Simulation summary

Cs2HfSe3 (space group C2/m) / r²SCAN+rVV10 / calculated density 4.70 g/cm³ / E_coh per atom 4.26 eV atom⁻¹
Na2Pb2(SO4)3 (space group I213, #199) / DFT (r2SCAN) / K0 40 GPa
ZrNiSb (space group Pnma, #62), elements: metals / DFT (r2SCAN) / lowest energy change on exchanging the positions of two dissimilar atoms 2.77 eV
Mg4B6O13 (space group I-43m), N on O's site / the study of a defect (r²SCAN, against HSE06's band edges) / energy of formation of the defect with the Fermi energy at the gap centre, in the growth limit that favours it 2.66 eV